DFT results

A vacancy of O in ZrSiO4 [I41/amd] (charge -1, spin 1/2, about Cs symmetry, nucleus: Zr with 7 O at 2.21 to 2.37 Å, with the most spin) was studied in HSE06, where its net spin within the atom's Voronoi cell equals 0.684 electrons, its PAW-sphere s spin population of the atom equals 0.059 electrons, its site-projected net spin of p character (PAW sphere) equals -0.002 electrons, its Nd↑ − Nd↓ in the atom's PAW sphere equals 0.499 electrons and its f-projected spin magnetization within the atom's PAW sphere equals 0.001 electrons.